Calculated properties

According to rev-vdW-DF2, an ordered monolayer of the thiol C2H6S (R-SH → RS* + H*, R = ethyl, H* on a surface anion) on pristine (10-10) face of GaN (4.06 molecules per nm², 2 per cell) (remark: not checked against measurements) has a SAM formation energy per molecule vs the unfunctionalized surface and gas-phase precursor (negative if exothermic) of -2.80 eV and a ΔE_rxn per unit area (vs uncoated surface + gas, negative if exothermic) of -11.3 eV/nm².
At the r²SCAN+rVV10 on rev-vdW-DF2 geometries level, an ordered monolayer of the sulfonic acid C6H6O3S (R-SO3H → RSO3* + ½ H2, R = phenyl) on Ru(0001) (clean surface) (3.17 molecules per nm², 1 per cell) (remark: not checked against measurements) shows a SAM formation energy per molecule vs the unfunctionalized surface and gas-phase precursor (negative if exothermic) of -2.31 eV and a WF of the uncoated surface of 5.17 eV.
At the optB88-vdW on rev-vdW-DF2 geometries level, an ordered monolayer of the thiol C11H24S (R-SH → RS* + ½ H2, R = undecyl) on Ni(111) (clean surface) (3.85 molecules per nm², 1 per cell) (remark: not checked against measurements) shows a SAM formation energy per molecule vs the unfunctionalized surface and gas-phase precursor (negative if exothermic) of -2.79 eV.
At the r²SCAN+rVV10 on rev-vdW-DF2 geometries level, an ordered monolayer of the carboxylic acid C7H6O2 (R-COOH → RCOO* + H*, R = phenyl, H* on a surface anion) on pristine (110) face of RuO2 (2.55 molecules per nm², 1 per cell) (remark: not checked against measurements; r2SCAN+rVV10's magnetism here may be an artefact; without spin, though the layer may be magnetic) shows a SAM formation energy per molecule vs the unfunctionalized surface and gas-phase precursor (negative if exothermic) of -3.15 eV.
According to r²SCAN+rVV10 on rev-vdW-DF2 geometries, an ordered monolayer of the alcohol C12H26O (R-OH → RO* + ½ H2, R = dodecyl) on Ag(111) (clean surface) (3.97 molecules per nm², 2 per cell) (remark: not checked against measurements) has a SAM formation energy per molecule vs the unfunctionalized surface and gas-phase precursor (negative if exothermic) of -0.86 eV and a WF of the uncoated surface of 4.55 eV.
At the optB88-vdW on rev-vdW-DF2 geometries level, an ordered monolayer of the amine C12H27N (R-NH2 → RNH2*, R = dodecyl) on bare AlN(10-10) (4.32 molecules per nm², 2 per cell) (remark: not checked against measurements; protons moved, so the layer isn't quite the equation's product) shows a SAM formation energy per molecule vs the unfunctionalized surface and gas-phase precursor (negative if exothermic) of -3.77 eV.
According to r²SCAN+rVV10 on rev-vdW-DF2 geometries, an ordered monolayer of the thiol C18H38S (R-SH → RS* + ½ H2, R = octadecyl) on Al(111) (clean surface) (4.84 molecules per nm², 1 per cell) (remark: not checked against measurements; a thicker slab binds a little more weakly) has a SAM formation energy per molecule vs the unfunctionalized surface and gas-phase precursor (negative if exothermic) of -2.53 eV.
At the optB88-vdW on rev-vdW-DF2 geometries level, an ordered monolayer of the amine C8H19N (R-NH2 → RNH2*, R = octyl) on Ta(110) (clean surface) (3.72 molecules per nm², 2 per cell) (remark: not checked against measurements) shows a SAM formation energy per molecule vs the unfunctionalized surface and gas-phase precursor (negative if exothermic) of -1.89 eV.